First-principles data

compound & space group & functional & remark & B/G & longitudinal speed of sound [km s⁻¹] & vt [km s⁻¹] & average speed of sound [km s⁻¹] & Debye temp. [K] & theoretical minimum κL [W/(m·K)] \\
\hline
C4H12Cu2F4N2O4 & C2/c & r2SCAN+rVV10 & - & 2.06 & 3.84 & 2.08 & 2.32 & 334 & 1.0 \\
Pd5Te & #12 & DFT-r2SCAN & metallic, and in good metals electrons carry most of the heat & 4.07 & 4.16 & 1.79 & 2.02 & 238 & 0.67 \\
HfMnRhIr & #216 & DFT-r2SCAN & metallic, and in good metals electrons carry most of the heat & 2.73 & 4.65 & 2.31 & 2.59 & 307 & 0.82 \\
AlTi7N8 & #225 & DFT-r2SCAN & metallic, and in good metals electrons carry most of the heat & 1.51 & 10.2 & 6.07 & 6.72 & 950 & 2.8 \\